DFT-r2SCAN gives the recoil ejection of F from the surface of H-terminated Si0.5Ge0.5(100)-(2×1) (one H per dimer atom) after addition of 4.9 HF per nm² (kick along the outward normal to the F atom, which has 1 F-Si bond to the surface and is outermost, 1.22 nm² cell at 0 K) (remark: Bader's method divides the host's own bonds unreliably) a mean Bader charge on the bonded Si neighbors before the kick of 2.45 e.

DFT-r2SCAN gives the recoil ejection of F from the surface of bare p(2×2) buckled-dimer (100) surface of silicon modified by adding 0.8 HF per square nanometer (kick along the outward normal to the F atom, which has 1 F-Si bond to the surface and is outermost, 1.18 nm² cell at 0 K) (remark: Bader's method divides the host's own bonds unreliably) a mean Bader charge on the bonded Si neighbors before the kick of 0.84 e.